First-principles data

When the complex formed by a H interstitial defect and an O interstitial defect (H_{i}–O_{i}) in 4H-silicon carbide (ground-state configuration in each charge state) is calculated with HSE06 (remark: not checked against measurements), the lowest diagonal component of the elastic dipole tensor in its principal axes, for charge state +1 and a Fermi level at the valence band edge (positive if it swells the crystal) is 5.5 eV, the middle eigenvalue of the elastic dipole tensor, charge state +1, EF at the valence band maximum (positive for lattice expansion) is 11.9 eV and the maximum principal elastic dipole, charge +1, EF − E_VBM = 0 (positive for expansion) is 31.4 eV.

We ran r2SCAN on the complex formed by Si on the Hf site and a Hf monovacancy (Si_{Hf}–V_{Hf}) in baddeleyite-type hafnia (ground-state configuration in each charge state) (remark: the supercell may bias an open shell's anisotropy; not checked against measurements) and found that its lowest diagonal component of the elastic dipole tensor in its principal axes, for charge state -3 and a Fermi level at the valence band edge (positive if it swells the crystal) is 2.2 eV, its middle eigenvalue of the elastic dipole tensor, charge state -3, EF at the valence band maximum (positive for lattice expansion) is 4.4 eV and its maximum principal elastic dipole, charge -3, EF − E_VBM = 0 (positive for expansion) is 16.8 eV.